Computed values

a bilayer of GaSe-type Ga2SSe (Se-Ga-Ga-S from the bottom) on ZrS2 in AbC AccA stacking (atomic planes listed from the bottom, A/B/C for anions, layers strained to share one in-plane unit cell) was studied in rev-vdW-DF2 (remark: not checked against measurements), where its potential step ΔV (upper minus lower vacuum) equals -156.1 mV, its interlayer C-mode frequency (rigid-layer approximation) equals 17.0 cm-1 and its interlayer breathing frequency ωLB in the rigid-layer model equals 34.9 cm-1.

the intermediate in the aqueous oxidation of the Si-H bond of Si(OH)-H on an edge of a ten-atom cage cut from silicon and capped with H, as on a (100) face (a cluster model of silicon) by peracetic acid with HF (3 further explicit waters, etchant at 1 mol/L, its parts already together, multistep oxidation; at this point: adduct) was studied in B3LYP-D4/C-PCM, where its d(Si–H) for the bond to the leaving group equals 1.480 Å.

Within HSE06, a substitutional magnesium dopant complexed with a substitutional aluminum dopant in cubic diamond (C) (lowest-energy configuration for each charge state) is found to have a (+1/0) charge transition level above the VBM of 0.83 eV, a pressure coefficient of ε(+1/0) − EV of -3 meV/GPa and a pressure coefficient of the energy separation from the (+1/0) level up to the CBM of 8 meV/GPa.

Within r2SCAN-D4//ωB97X-D3(BJ), the gas-phase dissociative ionization e⁻ + Fe(cod) → Fe⁺ + cod + 2 e⁻ (cod: 1,5-cyclooctadiene) (remark: not checked against measurements; a ground state's spin is unsure) is found to have a thermodynamic threshold (T = 0 K) of 9.64 eV.

Within PBEsol ΔSCF on r2SCAN+rVV10 geometries, a C atom (in C6H16NSi; bonded to 3 H and C; one of 4 alike) of reacted SiH3(NiPr2) (split into C6H16NSi (on Ga and O) and H (on Zn)) on pristine surface of amorphous InGaZnO4 (adsorbed at a surface density of 0.86 × 10¹⁴ per cm²) (remark: not checked against measurements; one small patch, and a learned potential made the glass; other products may be lower) is found to have a ΔEB(C 1s) relative to C coordinated by 3 H and one C in SiH3(NiPr2) gas of 0.37 eV.

the reaction Rh(MeCp)(chd)* + O* → Rh(cyclo[CH2CHCHCHCHCH])(MeCp)* + OH* on Rh(111) (chd: 1,3-cyclohexadiene) was studied in harmonic transition-state theory on r2SCAN+rVV10//rev-vdW-DF2 (remark: the same calculation in rev-vdW-DF2 missed its lab check on barriers; an adsorbate's ring lies on the surface, and has nearly left its metal; the slab's lower magnetic state isn't used), where its 300 °C reverse rate constant per site at unit coverages, log10(k/s⁻¹) equals -18.3.

Within PBEsol on r2SCAN+rVV10 geometries, a shorted metal-ferroelectric-metal structure of Pca2_1 Hf0.5Zr0.5O2(001) with Mo(110) as top and bottom electrodes (thickness 8 cation planes, ordered alloy, bcc Mo electrodes strained onto the film, abrupt single-domain, P with respect to cubic fluorite, top interface with its first electrode layer replaced by Nb, P directed away from the top) (remark: the same calculation in HSE06 missed its lab check) is found to have an electron Schottky barrier height with polarization pointing away from the interface of 0.85 eV, an electron SBH at the interface on the head side of the polarization vector of 1.38 eV, a hole Schottky barrier height with polarization pointing away from the interface of 3.19 eV and a hole barrier height for polarization directed toward the interface of 2.66 eV.

Within DD-PBE0 on HSE06 geometries, a substitutional silicon impurity at the germanium site complexed with a substitutional aluminum impurity at the germanium site in rutile GeO2 [P4_2/mnm, No. 136] (charge 0, spin 1/2, about Cs symmetry, nucleus: O with 3 Ge at 1.89 to 1.90 Å, 2.7 Å from the atom with the most spin, mean of 2 alike) is found to have an isotropic hyperfine interaction with the oxygen-17 nucleus of -2.08 MHz, an axial component of the ¹⁷O hyperfine tensor, (A∥ − A_iso)/2 of -3.89 MHz, an e²qQ/h for ¹⁷O of 7.74 MHz and a Voronoi spin population of the atom of 0.018 electrons.

A neutral Pb atom on Si's site in bromine-terminated Si(001)-2×1 surface (cell cross-section 2.36 nm² parallel to the surface) was studied in ωB97M-V//r2SCAN+rVV10 (remark: r2SCAN+rVV10 missed its lab check), where its E_seg(9→1), top layer, negative = favourable equals -0.11 eV, its segregation energy from layer 9 to layer 2, negative if favorable equals -0.16 eV, its E_seg, 9th → 3rd layer, between dimer rows (negative if favorable) equals -0.25 eV, its segregation energy from the ninth to the third atomic layer (under a dimer row), negative if favourable equals 0.07 eV, its E_seg(9→4), inter-row site, negative = favourable equals -0.23 eV and its fourth-layer segregation energy under a dimer row, referenced to the ninth layer, negative if favourable equals 0.17 eV.

Within DD-RSH-CAM, a substitutional boron impurity at the selenium site in ordered ZnSe0.25S0.75 [P-43m, No. 215] (chemically ordered alloy) (remark: a further charge may be stable) is found to have a most positive stable charge of 5 e and a lowest stable defect charge state of -2 e.

Within PBEsol, randomly placed Pt atoms on Mo sites in Mo [Im-3m] (12.0 per 100 lattice sites) is found to have a D_calc of 11.8 g/cc and a ΔV/V0 vs. the defect-free crystal with equal site count (uncertainty ≥ 0.5 percentage points) of -0.1 %.

Ga vacancy near the interface of coherently strained Al0.25Ga0.75N on GaN(0001) (1.6 Å inside GaN from its N-polar (000-1) interface with Al0.25Ga0.75N (interface 2), bonded to 4 N) was studied in HSE06 (remark: one site in one model; the defect moves or rebonds away from this site; this method missed its lab check), where its vertical CTL from q = +4 to q = +3 with respect to the GaN VBM equals 0.74 eV, its E(q = +3, geometry of q = +4) − E(q = +3, relaxed geometry) equals 0.70 eV, its vertical CTL from q = +3 to q = +4 with respect to the GaN VBM equals -0.53 eV, its E(q = +4, geometry of q = +3) − E(q = +4, relaxed geometry) equals 0.57 eV and its configuration-coordinate difference ΔQ between the +4 and +3 charge states equals 1.9 amu^½ Å.

Within B3LYP-D4/C-PCM, the aqueous first transition state for Si-N bond cleavage of Si(NH2)2(OH)-N(SiH3)2, a Si3N4 cluster, by HF plus HCl (3 further explicit waters, etchant at 1 mol/L, its parts already together, associative path; at this point: Si-F forms and H transfer) is found to have a d(Si–N) for the bond to the leaving group of 1.715 Å, an imag. freq. (abs. value) of 219 cm-1, an incipient Si–F bond length of 2.343 Å and a bond angle between the attacking and departing groups of 86 deg.

Within HSE06 on r2SCAN geometries, an O atom (bonded to 3 In and 1 Zn; 3.43 Å from the defect) at interstitial H (charge +1; as a hydroxyl; nearest metals In at 2.4 Å, Zn at 2.4 Å, In at 2.7 Å, Zn at 2.7 Å and In at 2.7 Å) in a-InZnO (In:Zn = 1:1) (remark: such values missed their lab check; a learned potential made the glass; the sign means little, as η is near 1) is found to have a ¹⁷O quadrupole coupling C_Q (eQV_zz/h) of 1.85 MHz.

The reaction Si-N + HBr → Si-Br + H-N of one molecule with one Si-N bond in amorphous Si4O5N2 (at one 1.62 Å bond picked for a low transition state, with the attacked Si bonded to 4 N, and the leaving N to 2 Si at an angle of 142° to the bond) was studied in PBE0-D3(BJ) on r2SCAN+rVV10 geometries (remark: a learned potential made the glass), where its calculated zone-center band gap of the bare supercell before adding the molecule equals 5.80 eV and its calculated supercell band gap at Γ with the unreacted molecule nearby equals 5.79 eV.

Within HSE06, the carbon–vacancy pair in diamond-cubic Ge [Fd-3m, No. 227] (at the measured lattice, charge -1, spin 1/2, about Cs symmetry, nucleus: Ge with 4 Ge at 2.45 Å, 6.42 Å from the atom with the most spin, mean of 2 alike) (remark: sensitive to the k-mesh; the isotropic part lacks core polarization) is found to have an isotropic ⁷³Ge hyperfine constant of -1.99 MHz and a uniaxial part (A∥ − A_iso)/2 of the Ge-73 hyperfine tensor of -0.56 MHz.

Within r2SCAN, a Ga atom (bonded to 4 O; 2.67 Å from the defect) at interstitial H (charge +1; as a hydroxyl; nearest metals Ga at 2.4 Å, Zn at 2.6 Å, Ga at 2.7 Å, Ga at 2.9 Å and Zn at 3.0 Å) in a-In–Ga–Zn–O with cation ratio In:Ga:Zn = 1:3:2 (remark: not checked against measurements; a learned potential made the glass; without the cell's charged background, about 0.2 eV higher per unit of positive charge; with the core hole its sign may differ) is found to have an initial-state Ga 1s core-level shift (CLS) from the mean Ga binding energy in the defect-free film of 0.39 eV and a change in the atom's initial-state Ga 1s binding energy on introducing the defect of 0.12 eV.

Within DD-PBE0, a-In-W-Zn-O (In:W:Zn = 3:1:2) containing an H_i defect (site mean) (remark: a learned potential made the glass; not checked against measurements) is found to have an energy difference at charge -1 (hydroxyl next to two trapped electrons minus hydride) of -0.63 eV.

Within PBEsol, ScN [Fm-3m, No. 225] (under (001)[110] shear, all other stress components relaxed) (remark: not checked against measurements; in r2SCAN an instability sets in before the peak) is found to have an engineering shear strain γ at the ideal shear strength of 24.5 %.

substitutional Ru replacing one Ti atom at a depth of 0.2 Å beneath the TiN(100) surface was studied in r2SCAN+rVV10 on rescaled rev-vdW-DF2 geometries (remark: the same calculation in rev-vdW-DF2 missed its lab check on pure metals), where its substitution energy E_sub (Ru on the Ti site, elemental solid reference states) equals 4.79 eV and its segregation energy E_seg with respect to the same type of site at a depth of 4.2 Å (negative if this site is favoured) equals -0.54 eV.

Within r2SCAN+rVV10, the ligand transfer F* + Hhfac → hfac* + HF, which hands hfac to a top Zr atom (originally bonded to 6 F) on amorphous ZrF4 (1.39 nm² cell) (remark: one site of one small amorphous model; the saddle may be that of another motion) is found to have a net Bader charge on the reacting F atom at the saddle point of -0.73 e, a net Bader charge on the reacting Zr atom at the saddle point of 2.87 e, a net Bader charge on the reacting H atom at the saddle point of 0.77 e and a net Bader charge on the reacting O atom at the saddle point of -1.21 e.

Within transition-state theory on HSE06-D3(BJ)//r2SCAN+rVV10, the reaction O-H* + O-Zr(OH)3* → (O)2Zr(OH)2* + H2O (condensation; following O-H* + ZrCl4 → O-ZrCl3* + HCl and then O-ZrCl3* + H2O → O-ZrCl2(OH)* + HCl and then O-ZrCl2(OH)* + H2O → O-ZrCl(OH)2* + HCl and then O-ZrCl(OH)2* + H2O → O-Zr(OH)3* + HCl; the grafted Zr is bonded to two O and one OH of the surface) on hydroxylated monoclinic HfO2(-111), with 2.3 terminal OH and 2.3 bridging OH per nm² (1.31 nm² cell) (remark: not checked against measurements; the products lie above the transition state) is found to have a lg(k/s⁻¹) at 100 °C of 0.2, a lg(k/s⁻¹) at 200 °C of 2.6, a lg(k/s⁻¹) at 300 °C of 4.1 and a lg(k/s⁻¹) at 400 °C of 5.2.

The O atom (of those within 4 Å) whose 1s level changes most at interstitial H (charge -1) in a-InGaO (In:Ga = 1:1) was studied in r2SCAN (remark: such values missed their lab check; a learned potential made the glass; some sites include a lasting rearrangement of the glass; most sites probably have a lower form), where its site-averaged magnitude of C_Q for ¹⁷O (32 sites) equals 4.12 MHz, its minimum magnitude of the ¹⁷O quadrupolar coupling constant C_Q over 32 sites equals 1.66 MHz, its ¹⁷O NMR quadrupolar coupling magnitude abs(C_Q), highest of 32 sites equals 5.87 MHz, its 1σ scatter of absolute ¹⁷O C_Q values over 32 sites equals 1.16 MHz, its ¹⁷O NQCC magnitude abs(C_Q), averaged over the 3 sites where it is bonded to 3 Ga equals 4.90 MHz and its absolute value of C_Q(¹⁷O), averaged over the 7 sites with 2 In + 1 Ga coordination equals 4.20 MHz.

the surface reaction HCHO(ads) → CH2(ads) + O(ads) on Cp-covered Ru(0001) (1.9 Cp nm⁻²) (1.59 nm² of surface per periodic cell) was studied in optB88-vdW//rev-vdW-DF2 (remark: the same calculation in rev-vdW-DF2 missed its lab check on clean surfaces' barriers), where its intrinsic activation energy of the surface step, from the adsorbed reactant equals 0.81 eV and its reverse activation barrier from the separately adsorbed products equals 1.80 eV.